Simulation summary

Task: estimate the PBEsol (partly with r2SCAN force constants) + T-matrix and Boltzmann transport result for As-site C (C_As) in zincblende AlAs (defect charge -1, concentration 1e20 cm⁻³, carrier-phonon scattering not included) (remark: the same calculation in r2SCAN missed its lab check on dopants that give free carriers; the defect's scattering is probably a little low).
Answer: kL (T = 200 K) 55.1 W/(m K), kL (T = 400 K) 29.8 W/(m K) and kL (T = 600 K) 20.3 W/(m K)

Task: estimate the PBEsol (partly with r2SCAN force constants) + T-matrix and Boltzmann transport result for aluminum vacancies in B3 AlP (defect charge -3, concentration 1e20 cm⁻³, carrier-phonon scattering not included) (remark: the same calculation in r2SCAN missed its lab check on dopants that give free carriers; the defect's scattering is probably a little low; the change in the bonds probably reaches beyond the atoms calculated; a lower structure may have been missed; this charge state may not be the stable one).
Answer: kL (T = 200 K) 50.0 W/(m K), kL (T = 400 K) 28.2 W/(m K) and kL (T = 600 K) 20.3 W/(m K)

Task: estimate the HSE06 (partly with r2SCAN force constants) + T-matrix and Boltzmann transport result for N-site H (H_N) in wurtzite AlN [P6_3mc, no. 186] (defect charge +2, conc. 1E20 cm-3, w/o free-carrier scattering, directional avg.) (remark: the same calculation in r2SCAN missed its lab check on dopants that give free carriers; the defect's scattering is probably a little low).
Answer: kL (T = 200 K) 255 W/(m K), kL (T = 400 K) 123 W/(m K) and kL (T = 600 K) 85.3 W/(m K)

Q: What does r2SCAN + T-matrix and Boltzmann transport give for Bi on a lattice site (Bi_Si) in diamond cubic Si (defect charge +1, concentration 1e20 cm⁻³, carrier-phonon scattering not included) (remark: this method missed its lab check on dopants that give free carriers)?
A: The kL (T = 200 K) is 75.5 W/(m K), the kL (T = 400 K) is 48.7 W/(m K) and the kL (T = 600 K) is 36.2 W/(m K).